DFT results

Formula & Symmetry & Theory & Lowest optical phonon at the zone centre (negative if imaginary) [cm⁻¹] & Mean lattice thermal conductivity at 300 K [W/(m K)] & Lattice thermal conductivity across the c axis at 300 K [W/(m K)] & Lattice thermal conductivity along the c axis at 300 K [W/(m K)] & Mean lattice thermal conductivity at 300 K with a single isotope of each element [W/(m K)] \\
\hline
Na2Li2BaP2 & R-3m & PET-MAD-S 1.6 (machine-learned potential) & 82.57 & 2.193 & 2.582 & 1.415 & 2.199 \\